Q: What does PBE against the same mixture give for CuGe2P2 in I41/amd, No. 141 (compare: mixture)?
A: The energy in PBE above the mixture of its competing phases is 45 meV per atom.

Task: estimate the PBE against the same mixture result for Sc2ZrIn intermetallic in P4/mmm, No. 123 (compare: mixture).
Answer: energy in PBE above the mixture of its competing phases 37 meV per atom

Q: What does PBE against the same mixture give for Zr2CuSb3 in P-4m2 (compare: mixture)?
A: The energy in PBE above the mixture of its competing phases is 55 meV per atom.